| crystal | system | method | remark | result |
|---|---|---|---|---|
| α-cristobalite SiO2(101) with 4.9 Q³ silanols/nm² | V atom (bonded to O and 3 Cl, and to O of the surface) of intact adsorbed VOCl3, adsorbate coverage of 0.61 per nm² | PBEsol ΔSCF on r2SCAN+rVV10 geometries | its lab check passed, but had no case like this; its calibration, in a metal, may not carry over; less sure, as electrons probably drifted into a level that the hole pulls down; less sure for a transition metal in a compound | V 2p3/2 core-level binding energy (CLBE, from the surface's pre-adsorption vacuum level, aligned to one measured peak) 523.04 eV |
| gaseous triisopropoxooxovanadium (VO(OiPr)3) | V atom (bonded to 4 O), isolated, in vacuum | HSE06 ΔSCF on r2SCAN+rVV10 geometries | its lab check passed, but lacked some of these elements; its calibration, in a metal, may not carry over; less sure for a transition metal in a compound | V 2p3/2 ionization potential (IP, relative to vacuum, aligned to one experimental line) 522.51 eV |